Simulation summary

revPBE run on PdAu(10-10) (R-3m, rhombohedral), 4.9 Å film finished: WF = 5.29 eV
PBEsol run on CrB2, (11-20) slab, about 7 Å thick, with W for the outermost Cr finished: WF = 5.18 eV
WC run on Fe, (001) slab, about 7 Å thick finished: WF = 3.43 eV
PBEsol run on SnCd2Se2Te(11-20) (P-3m1, trigonal), 6.3 Å film finished: WF = 4.56 eV
PBEsol run on ε-Au3In(100), 4.7 Å film finished: WF = 4.75 eV
PBE+D2 run on GeSb2Se4, Se-site As (next to 3 Sb) in a sheet, under +2.4% of biaxial strain in its plane, 6.25% As (remark: doubtful) finished: WF = 5.66 eV
PBE run on WMo2Si6 (C222), (001) surface, 6.6 Å film finished: WF = 4.38 eV
LDA run on InSbTe3 (R3m, rhombohedral), freestanding sheet, 3 layers (remark: doubtful) finished: WF = 4.83 eV
rev-vdW-DF2 run on PtPdSi2(010) (Pmc21, orthorhombic), 12.1 Å film finished: WF = 5.05 eV
optB86b-vdW run on ordered NiGe0.5Si0.5(010) (Pmc21, orthorhombic), 5.6 Å film finished: WF = 4.58 eV
PBEsol run on ZrNiSi2 (Pmn21), (010) surface, 11.3 Å film finished: WF = 3.37 eV
PBE run on Ti2CN(11-20) (R-3m, rhombohedral), 4.5 Å film finished: WF = 3.87 eV
PBE run on SiTiN2(11-20) (R-3m, rhombohedral), 8.3 Å film finished: WF = 4.17 eV
r2SCAN run on CsCl-type AuZn(110), 9.0 Å film finished: WF = 4.73 eV
PBE run on In2GaAsSb2(010) (Imm2, orthorhombic), 6.7 Å film finished: WF = 4.59 eV
PBE run on Ag3CuSn2(010) (Immm, orthorhombic), 6.3 Å film finished: WF = 4.11 eV